First-principles data

compound  space group  method  result
Zr4InAl  P-6m2  hybrid DFT (HSE06)  elastic stiffness coefficient c33 197.0 GPa; elastic stiffness coefficient c44 60.17 GPa; Voigt-Reuss-Hill Poisson ratio ν_VRH 0.281; longitudinal sound velocity vl (polycrystalline) 5.242 km s⁻¹; S-wave velocity of the polycrystalline material 2.894 km s⁻¹; ΘD (elastic) 345.7 K
RhMgCsCl6  P312  BEEF-vdW  elastic stiffness coefficient c33 22.31 GPa; elastic stiffness coefficient c44 5.70 GPa; Voigt-Reuss-Hill Poisson ratio ν_VRH 0.310; longitudinal sound velocity vl (polycrystalline) 3.216 km s⁻¹; S-wave velocity of the polycrystalline material 1.688 km s⁻¹; ΘD (elastic) 178.4 K
Bi2Sn2STe4  P-3m1  rVV10  elastic stiffness coefficient c33 47.73 GPa; elastic stiffness coefficient c44 28.77 GPa; Voigt-Reuss-Hill Poisson ratio ν_VRH 0.257
AlIn3AsSb3  P3m1  DFT (PBEsol)  elastic stiffness coefficient c33 95.79 GPa; elastic stiffness coefficient c44 18.83 GPa; Voigt-Reuss-Hill Poisson ratio ν_VRH 0.295; calculated Vickers hardness (empirical relation) 3.428 GPa; longitudinal sound velocity vl (polycrystalline) 3.824 km s⁻¹; S-wave velocity of the polycrystalline material 2.063 km s⁻¹